Calculated properties

crystal & symmetry & theory & remark & energy relative to the composition-weighted average of YSc3Sb4 and YSc3As4 in their Cmmm forms [meV per atom] \\
\hline
Y2Sc6Sb3As5 & Imm2, #44 & WC & doubtful: it includes the strain energy of another functional's geometry & 57.53 \\